First-principles data

| Formula | Symmetry | Case | Functional | Remark | Result |
|---|---|---|---|---|---|
| A15 AuTi3 | - | arsenic substituting for gold (AsAu), substitution level 1/8 | OFR2 | doubtful: it includes the strain energy of another functional's geometry | substitution energy E_sub -0.73 eV |
| AsN2PV4 | #187 | oxygen substituting for nitrogen (O_N), substitution level 1/8 | GGA-PBEsol | - | substitution energy E_sub -0.41 eV |
| Cd3Se3TeZn | #25 | neutral vacant selenium site (VSe) (site 1 of 3), 32-atom supercell | DFT-LDA | - | calculated max. energy gap near EF 1.125 eV; calculated gap between the highest occupied and lowest unoccupied levels 1.125 eV |
| Ca3Y | #129 | (100) surface, film thickness 9.4 Å | r2SCAN+SOC | doubtful: it includes the strain energy of another functional's geometry | γ_surf 0.67 J/m^2 |
| B2Co3O6 kotoite | - | iron substituting for cobalt (FeCo) (site 1 of 2), substitution level 1/12 | r2SCAN+rVV10 | not the ground state | substitution energy E_sub -0.23 eV |
| BiO4Ru | #14 | (001) surface, film thickness 7.3 Å | DFT-LDA | doubtful: so small a gap may close between the k-points | calculated VBM–CBM gap 0.02 eV |
| Ag4LuO8Sc | #82 | - | SevenNet-0 (machine-learned potential) | - | S-wave velocity of the polycrystalline material 2.353 km/s; Debye characteristic temperature from elastic data 344.2 K |
| Au4Br9Cs4I3 | #38 | - | GGA-PBEsol | - | ΔHf -1.00 eV per atom |
| InSb4Te7 | #164 | neutral boron at an interstitial site (B_i), 36-atom supercell | rev-vdW-DF2 | - | D(E) averaged from about 0.4 eV below to about 0.4 eV above EF 0.242 states/eV per atom |
| Mo2S7TeTi2 | #156 | neutral antisite molybdenum on the titanium sublattice (MoTi) (6-fold site), 36-atom supercell | r2SCAN+D3(BJ) | - | D(E) averaged from about 0.4 eV below to about 0.4 eV above EF 0.312 states/eV per atom; spin polarisation in the vicinity of the Fermi level 31.15 % |
| IrRh2CoAl4 | R-3m | (11-20) surface, 10.4 Å film | r²SCAN | - | γ_surf 2.11 J/m^2 |
| RhZn7 | Fm-3m | neutral Zn-on-Rh antisite, 32-atom cell, Zn-rich | HSE | doubtful: it includes the strain energy of another functional's geometry | formation energy E_f 0.31 eV |
| Ga5N2P2As | Imm2 | (100) surface, 7.3 Å film | DFT-LDA | - | electron affinity χ 4.49 eV |
| YB6 | Pm-3m | Ir substituting for Y, 1 in 4 | GGA-PBEsol | - | D(E) averaged from about 0.4 eV below to about 0.4 eV above EF 0.139 states/eV per atom |
| GeKNO | #29 | (100) surface, film thickness 14.4 Å | r2SCAN+rVV10 | - | electron affinity χ 2.21 eV |
| FeSO4 | Pnma | neutral H interstitial, 48-atom cell | HSE | doubtful | calculated max. energy gap near EF 1.897 eV |